Simulation summary

Task: estimate the r2SCAN on r2SCAN+rVV10 geometries result for a surface Hf atom (bonded to 6 O, and to O of the adsorbate; 1.5 Å below the adsorbate-free surface's top heavy atom) beside intact adsorbed HCHO on amorphous HfO2 with 6.7 OH per nm² (coverage 0.84 per nm²) (remark: one small patch, and a learned potential made the glass; at best metastable, as a reacted form is lower; a bond of the surface opens).
Answer: Q_Bader of Hf (ground state) 2.65 e and Bader charge on core-ionised Hf, counting the hole's positive charge 2.79 e